Task: estimate the DFT-r2SCAN result for Ni2Co3S8 (P6_3mc).
Answer: cell volume per atom 14.9 Å³ per atom

Q: What does DFT-r2SCAN give for Li2SmSbSe4 (P2/m)?
A: The cell volume per atom is 23.8 Å³ per atom.

Task: estimate the r2SCAN+U result for Ca2TiWO6 (P-1).
Answer: cell volume per atom 11.7 Å³ per atom

Q: What does DFT-r2SCAN give for Hf4AuGaN2 (P-6m2)?
A: The cell volume per atom is 15.6 Å³ per atom.

Q: What does DFT-r2SCAN give for Sr6Pd2In (Immm)?
A: The cell volume per atom is 35.6 Å³ per atom.

Q: What does DFT-r2SCAN give for CsB3S5 (P2_12_12_1)?
A: The cell volume per atom is 24.1 Å³ per atom.

Task: estimate the DFT-r2SCAN result for Ba2ZnPaO6 (Fm-3m).
Answer: cell volume per atom 15.0 Å³ per atom

Task: estimate the DFT-r2SCAN result for RbRhIO6 (P312).
Answer: cell volume per atom 16.5 Å³ per atom

Q: What does DFT-r2SCAN give for NiRh5Al4 (P4/mmm)?
A: The cell volume per atom is 13.1 Å³ per atom.

Task: estimate the DFT-r2SCAN result for CuGa6 (Cmcm).
Answer: cell volume per atom 17.1 Å³ per atom

Q: What does DFT-r2SCAN give for Ca3Cu4Sn4 (Immm)?
A: The cell volume per atom is 21.4 Å³ per atom.

Q: What does DFT-r2SCAN give for Ti12Al3Si (Pmmm)?
A: The cell volume per atom is 16.5 Å³ per atom.